Calculated properties

## tetragonal InAlP2 (P-4m2), point defect S_P
r²SCAN results
distance between S and its nearest neighbor Al in the -1 charge state: 2.25 Å
sulfur displacement from the lattice site in the -1 charge state: 0.69 Å